DFT results

Ge–Ge bond oxidation in GeH(GeH3)F-GeH3 (a germanium cluster model) by H2O2 in aqueous solution, 3 further explicit waters, etchant at 1 mol/L, multistep oxidation by ωB97M-V/SMD//B3LYP-D4 (remark: this method missed its lab check) → electronic energy of the reactant complex relative to the separated reactants -30.7 kJ/mol, electronic energy of the first transition state relative to the separated reactants (Ge-O forms and 2 H transfers) 16.2 kJ/mol, electronic energy of the intermediate relative to the separated reactants (adduct) 13.3 kJ/mol, electronic energy of the second transition state relative to the separated reactants (2 Ge-O bonds form, Ge-Ge breaks and O-O breaks) 79.2 kJ/mol, electronic energy of the product complex relative to the separated reactants -407.9 kJ/mol
the aqueous cleavage of the Si-Cl bond of Si(OSiH3)2(OH)-Cl (a cluster model of SiO2 with leftover Cl) by acid hydrolysis with H3O⁺, 3 further explicit waters, etchant at 1 mol/L, associative path by ωB97M-V/SMD//B3LYP-D4 (remark: this method missed its lab check; probably too high, as the hydronium must stay beside the bond) → electronic energy of the reactant complex relative to the separated reactants -31.7 kJ/mol, electronic energy of the first transition state relative to the separated reactants (Si-O forms) -11.0 kJ/mol, electronic energy of the intermediate relative to the separated reactants (adduct) -21.3 kJ/mol, electronic energy of the second transition state relative to the separated reactants (Si-Cl breaks and H transfer) -7.9 kJ/mol, electronic energy of the product complex relative to the separated reactants -46.3 kJ/mol
aqueous cleavage of the Si-O bond of SiF2-O in the ring SiF2O(SiH2O)3 (a cluster model of SiO2) by acid hydrolysis with H3O⁺, 3 further explicit waters, etchant at 1 mol/L, associative path by ωB97M-V/SMD//B3LYP-D4 (remark: this method missed its lab check; probably too high, as the hydronium must stay beside the bond) → electronic energy of the reactant complex relative to the separated reactants -31.4 kJ/mol, electronic energy of the first transition state relative to the separated reactants (Si-O forms) -4.2 kJ/mol, electronic energy of the first intermediate relative to the separated reactants (adduct) -20.7 kJ/mol, electronic energy of the second transition state relative to the separated reactants (H transfer) 3.3 kJ/mol, electronic energy of the second intermediate relative to the separated reactants (adduct) -13.2 kJ/mol, electronic energy of the third transition state relative to the separated reactants (H transfer) 6.9 kJ/mol
aqueous oxidation of the Ge-Ge bond of GeH2(GeH3)-GeH3 (a cluster model of germanium) by H2O2 with F⁻, 3 further explicit waters, etchant at 1 mol/L, its parts already together, one-step oxidation by ωB97M-V/SMD//B3LYP-D4 (remark: this method missed its lab check) → electronic energy of the reactant complex relative to the separated reactants -25.5 kJ/mol, electronic energy of the product complex relative to the separated reactants -372.2 kJ/mol
splitting of the Si-H bond of the SiGe model compound Si(GeH3)(OH)2-H by the F⁻ anion in water, 3 further explicit waters, etchant at 1 mol/L, associative path by ωB97M-V/SMD//B3LYP-D4 (remark: this method missed its lab check) → electronic energy of the reactant complex relative to the separated reactants -57.9 kJ/mol, electronic energy of the first transition state relative to the separated reactants (Si-F forms) -43.0 kJ/mol, electronic energy of the first intermediate relative to the separated reactants (adduct) -55.0 kJ/mol, electronic energy of the second transition state relative to the separated reactants (Si-H breaks) 9.4 kJ/mol, electronic energy of the second intermediate relative to the separated reactants (with the bond broken and a new group on the center) -6.3 kJ/mol, electronic energy of the third transition state relative to the separated reactants (H transfer) 15.0 kJ/mol
Si-O bond breaking by H2PO4⁻(aq) in SiO2 modeled as a Si(OH)2F-OSi(OH)3 cluster, 3 further explicit waters, etchant at 1 mol/L, associative path by ωB97M-V/SMD//B3LYP-D4 (remark: this method missed its lab check) → electronic energy of the reactant complex relative to the separated reactants -93.9 kJ/mol, electronic energy of the first transition state relative to the separated reactants (Si-O forms) -63.6 kJ/mol, electronic energy of the intermediate relative to the separated reactants (adduct) -75.3 kJ/mol, electronic energy of the second transition state relative to the separated reactants (Si-O breaks and H transfer) -39.3 kJ/mol, electronic energy of the product complex relative to the separated reactants -68.4 kJ/mol
aqueous cleavage of the Si-N bond of Si(NH2)3-NH2 (a cluster model of silicon nitride) by NH2OH (by its O), 3 further explicit waters, etchant at 1 mol/L, associative path by ωB97M-V/SMD//B3LYP-D4 (remark: this method missed its lab check) → electronic energy of the reactant complex relative to the separated reactants -48.2 kJ/mol, electronic energy of the first transition state relative to the separated reactants (Si-O forms) 8.2 kJ/mol, electronic energy of the intermediate relative to the separated reactants (adduct) -65.7 kJ/mol, electronic energy of the second transition state relative to the separated reactants (Si-N breaks) -46.0 kJ/mol, electronic energy of the product complex relative to the separated reactants -111.4 kJ/mol
OH⁻-induced Si–N bond scission at the Si(OH)2-NH unit of the silicon nitride model ring Si(OH)2NH(SiH2NH)2 in water, 3 further explicit waters, etchant at 1 mol/L, associative path by ωB97M-V/SMD//B3LYP-D4 (remark: this method missed its lab check) → electronic energy of the reactant complex relative to the separated reactants -77.8 kJ/mol, electronic energy of the first transition state relative to the separated reactants (Si-O forms) -26.1 kJ/mol, electronic energy of the intermediate relative to the separated reactants (adduct) -62.1 kJ/mol, electronic energy of the second transition state relative to the separated reactants (Si-N breaks and 2 H transfers) -20.2 kJ/mol, electronic energy of the product complex relative to the separated reactants -116.5 kJ/mol
aqueous cleavage of the Si-O bond of Si(OH)-O at a corner of the prism Si6O9, on the edge between its two triangles, whose other corners bear H (a cluster model of SiO2) by OH⁻, 3 further explicit waters, etchant at 1 mol/L, associative path by ωB97M-V/SMD//B3LYP-D4 (remark: this method missed its lab check) → electronic energy of the reactant complex relative to the separated reactants -101.2 kJ/mol, electronic energy of the first transition state relative to the separated reactants (Si-O forms and H transfer) -38.3 kJ/mol, electronic energy of the intermediate relative to the separated reactants (adduct) -96.0 kJ/mol, electronic energy of the second transition state relative to the separated reactants (Si-O breaks) -53.3 kJ/mol, electronic energy of the product complex relative to the separated reactants -109.1 kJ/mol
aqueous cleavage of the Si-O bond of Si(CH3)2-O in the ring Si(CH3)2O(SiH2O)2 (a cluster model of a low-k organosilicate) by OH⁻, 3 further explicit waters, etchant at 1 mol/L, associative path by ωB97M-V/SMD//B3LYP-D4 (remark: this method missed its lab check) → electronic energy of the reactant complex relative to the separated reactants -26.6 kJ/mol, electronic energy of the first transition state relative to the separated reactants (Si-O forms) -3.8 kJ/mol, electronic energy of the intermediate relative to the separated reactants (adduct) -31.4 kJ/mol, electronic energy of the second transition state relative to the separated reactants (Si-O breaks) -30.1 kJ/mol, electronic energy of the product complex relative to the separated reactants -87.1 kJ/mol
aqueous cleavage of the Si-O bond of Si(OSiH3)F2-OSiH3 (a cluster model of SiO2) by water (helped by NH4⁺), 3 further explicit waters, etchant at 1 mol/L, associative path by ωB97M-V/SMD//B3LYP-D4 (remark: this method missed its lab check) → electronic energy of the reactant complex relative to the separated reactants -31.6 kJ/mol, electronic energy of the first transition state relative to the separated reactants (Si-O forms) -25.2 kJ/mol, electronic energy of the first intermediate relative to the separated reactants (adduct) -35.9 kJ/mol, electronic energy of the second transition state relative to the separated reactants (H transfer) -23.3 kJ/mol, electronic energy of the second intermediate relative to the separated reactants (adduct) -40.5 kJ/mol, electronic energy of the third transition state relative to the separated reactants (H transfer) -22.6 kJ/mol
the aqueous cleavage of the Ge-O bond of Ge(OH)3-OH by F⁻, 3 further explicit waters, etchant at 1 mol/L, associative path by ωB97M-V/SMD//B3LYP-D4 (remark: this method missed its lab check) → electronic energy of the reactant complex relative to the separated reactants -62.1 kJ/mol, electronic energy of the first transition state relative to the separated reactants (Ge-F forms) -50.7 kJ/mol, electronic energy of the first intermediate relative to the separated reactants (adduct) -70.8 kJ/mol, electronic energy of the second transition state relative to the separated reactants (2 H transfers) -4.2 kJ/mol, electronic energy of the second intermediate relative to the separated reactants (adduct) -10.7 kJ/mol, electronic energy of the third transition state relative to the separated reactants (Ge-O breaks and H transfer) 3.7 kJ/mol
attack of aqueous F⁻, accompanied by NH4⁺, on SiO2 (modeled by the Si(OSiH3)F2-OSiH3 cluster) with rupture of the Si–O bond, 3 further explicit waters, etchant at 1 mol/L, its parts already together, associative path by ωB97M-V/SMD//B3LYP-D4 (remark: this method missed its lab check) → electronic energy of the reactant complex relative to the separated reactants -50.5 kJ/mol, electronic energy of the first transition state relative to the separated reactants (Si-F forms) -54.5 kJ/mol, electronic energy of the first intermediate relative to the separated reactants (adduct) -83.6 kJ/mol, electronic energy of the second transition state relative to the separated reactants (Si-O forms) -60.3 kJ/mol, electronic energy of the second intermediate relative to the separated reactants (adduct) -81.4 kJ/mol, electronic energy of the third transition state relative to the separated reactants (3 H transfers) -30.6 kJ/mol
HF-induced splitting of GaCl2(H2O)-SbH2 (GaSb model cluster) at its Ga–Sb bond under aqueous conditions, 3 further explicit waters, etchant at 1 mol/L, a path on which the metal first binds the new group by ωB97M-V/SMD//B3LYP-D4 (remark: this method missed its lab check; includes the metal's uptake of water; the metal may hold too few waters) → electronic energy of the reactant complex relative to the separated reactants -47.9 kJ/mol, electronic energy of the first transition state relative to the separated reactants (Ga-F forms and H transfer) -19.0 kJ/mol, electronic energy of the first intermediate relative to the separated reactants (with the bond whole and a new group other than water on the metal) -59.4 kJ/mol, electronic energy of the second transition state relative to the separated reactants (H transfer) 28.6 kJ/mol, electronic energy of the second intermediate relative to the separated reactants (with the bond whole and a new group other than water on the metal) -2.1 kJ/mol, electronic energy of the third transition state relative to the separated reactants (Ga-Sb breaks) 5.0 kJ/mol
SiH2(OSiH3)–OSiH3 + H2O reaction in aqueous solution (Si–O cleavage, cluster model of hydrogen silsesquioxane), 3 further explicit waters, in pure water, associative path by ωB97M-V/SMD//B3LYP-D4 (remark: this method missed its lab check) → electronic energy of the reactant complex relative to the separated reactants -21.1 kJ/mol, electronic energy of the first intermediate relative to the separated reactants (adduct) -10.6 kJ/mol, electronic energy of the second transition state relative to the separated reactants (H transfer) 30.3 kJ/mol, electronic energy of the second intermediate relative to the separated reactants (adduct) 22.6 kJ/mol, electronic energy of the third transition state relative to the separated reactants (Si-O breaks and H transfer) 22.6 kJ/mol, electronic energy of the product complex relative to the separated reactants -20.0 kJ/mol
acid hydrolysis of the Si–N bond in the SiCN cluster model Si(CH3)2(NH2)-NHSiH3 by aqueous H3O⁺, 3 further explicit waters, etchant at 1 mol/L, associative path by ωB97M-V/SMD//B3LYP-D4 (remark: this method missed its lab check) → electronic energy of the reactant complex relative to the separated reactants -95.6 kJ/mol, electronic energy of the first transition state relative to the separated reactants (Si-O forms and 2 H transfers) -55.9 kJ/mol, electronic energy of the first intermediate relative to the separated reactants (adduct) -61.2 kJ/mol, electronic energy of the second transition state relative to the separated reactants (H transfer) -58.6 kJ/mol, electronic energy of the second intermediate relative to the separated reactants (adduct) -125.7 kJ/mol, electronic energy of the third transition state relative to the separated reactants (Si-N breaks) -106.0 kJ/mol
the aqueous cleavage of the Ga-O bond of Ga(OH)2(H2O)-OZn(OH)(H2O)2 (a cluster model of an oxide of In, Ga, Zn or Sn, such as IGZO or ITO) by F⁻, 3 further explicit waters, etchant at 1 mol/L, a path on which the metal first binds the new group by ωB97M-V/SMD//B3LYP-D4 (remark: this method missed its lab check; includes the metal's uptake of water; the metal may hold too few waters; forms with a further bridge, which can be much lower, were left out) → electronic energy of the reactant complex relative to the separated reactants -80.5 kJ/mol, electronic energy of the first transition state relative to the separated reactants (Ga-F forms) -59.2 kJ/mol, electronic energy of the intermediate relative to the separated reactants (with the bond whole and a new group other than water on the metal) -78.4 kJ/mol, electronic energy of the second transition state relative to the separated reactants (Ga-O breaks) -50.2 kJ/mol, electronic energy of the product complex relative to the separated reactants -63.7 kJ/mol
aqueous cleavage of the Si-Si bond of SiH3-SiH3 (a cluster model of silicon) by HF with acetic acid, 3 further explicit waters, etchant at 1 mol/L, its parts already together, direct path with no adduct by ωB97M-V/SMD//B3LYP-D4 (remark: this method missed its lab check) → electronic energy of the reactant complex relative to the separated reactants -21.6 kJ/mol, electronic energy of the transition state relative to the separated reactants (Si-F forms, Si-Si breaks and 4 H transfers) 68.2 kJ/mol, electronic energy of the product complex relative to the separated reactants -111.8 kJ/mol
aqueous cleavage of the Ti-N bond of Ti(NH2)3-NHTi(NH2)3 (a cluster model of a nitrogen-rich nitride of Ti) by acid hydrolysis with H3O⁺, 3 further explicit waters, etchant at 1 mol/L, hydrolysis by ωB97M-V/SMD//B3LYP-D4 (remark: this method missed its lab check; includes the metal's uptake of water; the metal may hold too few waters; forms with a further bridge, which can be much lower, were left out) → electronic energy of the reactant complex relative to the separated reactants -555.6 kJ/mol, electronic energy of the transition state relative to the separated reactants (Ti-N breaks) -503.9 kJ/mol, electronic energy of the product complex relative to the separated reactants -548.2 kJ/mol
acid hydrolysis of the Nb–O bond in the Nb2O5 cluster model NbO(OH)2-ONbO(OH)2 by aqueous H3O⁺, 3 further explicit waters, etchant at 1 mol/L, hydrolysis by ωB97M-V/SMD//B3LYP-D4 (remark: this method missed its lab check; includes the metal's uptake of water; the metal may hold too few waters; forms with a further bridge, which can be much lower, were left out) → electronic energy of the reactant complex relative to the separated reactants -102.1 kJ/mol, electronic energy of the transition state relative to the separated reactants (Nb-O breaks) -51.9 kJ/mol, electronic energy of the product complex relative to the separated reactants -49.3 kJ/mol
the aqueous cleavage of the Ge-H bond of Ge(GeH3)2(OH)-H (a cluster model of germanium) by OH⁻, 3 further explicit waters, etchant at 1 mol/L, associative path by ωB97M-V/SMD//B3LYP-D4 (remark: this method missed its lab check) → electronic energy of the reactant complex relative to the separated reactants -49.5 kJ/mol, electronic energy of the first transition state relative to the separated reactants (Ge-O forms and H transfer) -18.0 kJ/mol, electronic energy of the first intermediate relative to the separated reactants (adduct) -35.6 kJ/mol, electronic energy of the second intermediate relative to the separated reactants (with the bond broken and a new group on the center) 27.6 kJ/mol, electronic energy of the third transition state relative to the separated reactants (H transfer) 36.2 kJ/mol, electronic energy of the product complex relative to the separated reactants -38.2 kJ/mol
acid hydrolysis of the Si–O bond in the SiO2 cluster model Si(OH)3-OSi(OH)F2 by aqueous H3O⁺, 3 further explicit waters, etchant at 1 mol/L, associative path by ωB97M-V/SMD//B3LYP-D4 (remark: this method missed its lab check; probably too high, as the hydronium must stay beside the bond) → electronic energy of the reactant complex relative to the separated reactants -51.1 kJ/mol, electronic energy of the first transition state relative to the separated reactants (Si-O forms) -14.9 kJ/mol, electronic energy of the first intermediate relative to the separated reactants (adduct) -17.6 kJ/mol, electronic energy of the second transition state relative to the separated reactants (H transfer) 20.0 kJ/mol, electronic energy of the second intermediate relative to the separated reactants (adduct) 18.3 kJ/mol, electronic energy of the third transition state relative to the separated reactants (Si-O breaks and H transfer) 22.2 kJ/mol
the aqueous cleavage of the Si-H bond of Si(GeH3)(SiH3)2-H (a cluster model of SiGe) by OH⁻, 3 further explicit waters, etchant at 1 mol/L, associative path by ωB97M-V/SMD//B3LYP-D4 (remark: this method missed its lab check) → electronic energy of the reactant complex relative to the separated reactants -21.7 kJ/mol, electronic energy of the first transition state relative to the separated reactants (Si-O forms) -14.3 kJ/mol, electronic energy of the intermediate relative to the separated reactants (adduct) -40.9 kJ/mol, electronic energy of the second transition state relative to the separated reactants (Si-H breaks and H transfer) 17.1 kJ/mol, electronic energy of the product complex relative to the separated reactants -84.8 kJ/mol
aqueous cleavage of the Si-O bond of Si(CH3)3-OSi(OH)3 (a cluster model of a silylated oxide or low-k film) by two HF, 3 further explicit waters, etchant at 1 mol/L, its parts already together, direct path with no adduct by ωB97M-V/SMD//B3LYP-D4 (remark: this method missed its lab check) → electronic energy of the reactant complex relative to the separated reactants -40.6 kJ/mol, electronic energy of the transition state relative to the separated reactants (Si-F forms, Si-O breaks and 5 H transfers) 29.3 kJ/mol, electronic energy of the product complex relative to the separated reactants -47.0 kJ/mol